Calculated properties

We ran r2SCAN+rVV10 on Li$_{7}$MgCu$_{4}$Ge$_{3}$Si [P$\bar{4}$3m, #215] and found that its width of the transparency window above the lowest plasmon is 0.54 eV, its width of the hyperbolic energy window is 0.00 eV, its C*$_{ab}$ is 57, its CIELAB lightness is 47, its red–green coordinate a* is 51 and its b* value is -25.

We ran r²SCAN on GeSi$_{2}$O$_{6}$(110) surface [P4$_{3}$2$_{1}$2, #96] and found that its γ$_{surf}$ is 1.7 J/m².

We ran r²SCAN on AlBPN [R3m] and found that its mean atomic volume is 11 Å^3/atom.

We ran HSE06 on Sr$_{2}$CeO$_{4}$ (distrontium cerate) [Pbam, #55] and found that its computed smallest direct band-gap energy E$_{g}$,dir is 4.27 eV.

When Lu$_{2}$HfZrAuTl$_{3}$(110) surface [P4mm, #99] is calculated with r²SCAN, the γ$_{surf}$ is 0.9 J/m².

We ran r²SCAN on MgTi$_{4}$N$_{4}$ [I4/m, #87] and found that its calculated density is 4.70 g cm⁻³, its E$_{coh}$ is 6.04 eV atom⁻¹ and its density of states at the Fermi energy is 0.32 per eV per atom.

When RuWN2 [P63/mmc] (no spin) is calculated with r2SCAN+rVV10, the mean atomic volume is 10 Å^3/atom.

We ran r²SCAN on the (213) surface of CuAlO2 [I-42d] and found that its γ$_{surf}$ is 1.3 J/m².